Simulation summary

Calculations on a substitutional C impurity at the O site neighboring a substitutional Lu impurity at the Hf site (C_O–Lu_Hf) in m-HfO2 (ground-state configuration in each charge state) with r²SCAN (remark: not checked against measurements) yield a transition level above valence band (+2/0) of 2.31 eV, a pressure coefficient of the transition level's height above the valence band (+2/0) of 19 meV/GPa and a pressure coefficient of the transition level's depth below the conduction band (+2/0) of -14 meV/GPa.
Calculations on the etch step (*C)CH3 → *CH + CH2(g) (CH2 leaving; once the site has reacted with 2 H2) on (2×1)-reconstructed diamond(100) surface, each dimer carbon bonded to a single H (in-plane cell area of 1.01 nm²) with HSE06-D3(BJ)//r2SCAN+rVV10 (remark: r2SCAN+rVV10 missed its lab check on desorption; may include the relief of strain in an etched pit) yield a reaction energy (to the separated products) of 2.53 eV.
With ωB97M-V//ωB97X-D3(BJ), we obtain for the gas-phase dissociative ionization e⁻ + W(O)Et4 → WEt4 + O⁺ + 2 e⁻ (remark: not checked against measurements) a thermochemical threshold energy at 0 K of 20.12 eV.
With PBEsol with a finer k-mesh on r2SCAN+rVV10 geometries, we obtain for a short-circuited TiN(111)/ZrO2(001)/TiN(111) capacitor with a polar Pca2_1 film and Ti-terminated electrodes (8 cation planes thick, rock-salt TiN strained to fit the film, abrupt single-domain model, polarization counted from cubic fluorite, with 1 O added for each outermost cation at its top interface, polarized away from the top interface) (remark: the same calculation in HSE06 missed its lab check) an electron barrier (interface that the polarization points away from) of 1.12 eV, an electron barrier (interface that the polarization points toward) of 0.50 eV, a hole barrier (interface that the polarization points away from) of 2.75 eV and a hole barrier (interface that the polarization points toward) of 3.36 eV.
With B3LYP-D4/C-PCM, we obtain for the aqueous oxidation of the Ge-Si bond of GeH2(SiH3)-SiH3 (a cluster model of SiGe) by H2O2 with H3O⁺ (3 further explicit waters, etchant at 1 mol/L, its parts already together, one-step oxidation) (remark: this method missed its lab check; ωB97M-V's barriers for Ge and SiGe are far above those from measured etch rates) a Gibbs energy rise at 25 °C (between the two points that set ωB97M-V's barrier) of 125.8 kJ/mol.
With PBE0-D3(BJ)/SMD//B3LYP-D4, we obtain for Si-Si scission by F⁻(aq) (Si model cluster: SiF3-SiH2F) (associative attack at 1 molar etchant, with 3 more water molecules included explicitly) (remark: this method missed its lab check; the change with temperature is unreliable; rough, as its top isn't a saddle) a log10 of the Eyring rate per bond in s⁻¹ (80 °C, 1 mol/L of etchant) of 0.9.
With rev-vdW-DF2 with HSE06 band edges, we obtain for interstitial Li in rhombohedral Bi2Te3 [R-3m] (with the pure elements as reservoirs) (remark: a lower state may be missing; not checked against measurements) a formation energy with Fermi level in mid gap of -1.29 eV and a most stable charge with Fermi level in mid gap of 1 e.
With RPBE-D3//r2SCAN+rVV10, we obtain for ZnEt2 adsorbed on Ge(100)-(2×1), with one SH and one H on each dimer, and every SH on the same side of the row (coverage 0.78 per nm², reacted: split into ZnC2H6S (with SH from the surface, unbound) and C2H5 (on Ge), 1 Zn-C bond opened) (remark: not checked against measurements; other products may be lower) a reactive adsorption energy from the gas (negative if exothermic) of -0.89 eV.
With r2SCAN+rVV10//rev-vdW-DF2, we obtain for the reaction Mo((CH3)3CN)2(N(CH3)2)2* → Mo((CH3)3CN)(N(CH3)2)2* + (CH3)3CN* on Si-terminated tetragonal MoSi2(112) precovered with 4.8 H per nm² (A = 1.65 nm²) (remark: the same calculation in rev-vdW-DF2 missed its lab check on clean surfaces' barriers; the clean surface was searched harder than the layer; the clean surface's value is doubtful) an energy of the transition state less that on the clean surface, both relative to the gas of 0.07 eV.
Calculations on a Ga dangling bond (backed by three N) after Cl addition, near the interface of SiO2 on the polar faces of GaN (Ga-face GaN(0001)/SiO2, interface no. 1, 0.6 Å on the GaN side) with r²SCAN (remark: one site in one model; the site was built around H, so may be tight; a lower structure may be missing; the passivant doesn't stay bonded at the defect; the defect moves or rebonds away from this site; not checked against measurements) yield a binding energy (positive if bound) relative to a free Cl atom (charge 0 before and after) of 3.91 eV, a binding energy (positive if bound) relative to a free Cl atom (charge -1 before and after) of 4.00 eV, a binding energy (positive if bound) relative to a free Cl atom (Fermi level at the VBM of GaN) of 1.68 eV, a binding energy (positive if bound) relative to a free Cl atom (Fermi level at mid-gap of GaN) of 2.86 eV and a binding energy (positive if bound) relative to a free Cl atom (Fermi level at the CBM of GaN) of 3.91 eV.
Calculations on the elementary step MoO(OH)Cl2(ads) + H(ads) → MoOCl2(ads) + H2O(ads) on the Si-terminated (110) surface of Mo5Si3 with harmonic transition-state theory on RPBE//rev-vdW-DF2 (remark: a bond is so stretched that an adsorbate may be little more than its pieces; close to its periodic image, so may depend on the cell's size; the barrier may be far too high, as the path may not begin at the reactant's lowest pose; only an estimate, as no saddle converged) yield a log10 of the forward rate constant in s⁻¹ (200 °C, per site at unit coverages) of -8.7, a log10 of the forward rate constant in s⁻¹ (300 °C, per site at unit coverages) of -4.9 and a log10 of the forward rate constant in s⁻¹ (400 °C, per site at unit coverages) of -2.3.
Calculations on an In atom (bonded to 6 O; to 5 O without the defect; 3.37 Å from the defect) at an O vacancy holding one H (charge +1; as H on metal; the missing O was bonded to 4 In; nearest metals In at 2.0 Å, In at 2.5 Å, In at 2.6 Å, In at 3.4 Å and In at 4.2 Å) in amorphous In-Ga-Zn oxide (In:Ga:Zn = 10:1:1) with HSE06 on r2SCAN geometries (remark: such values missed their lab check, which had only other elements; a learned potential made the glass) yield a quadrupole coupling C_Q of ¹¹⁵In of -250 MHz.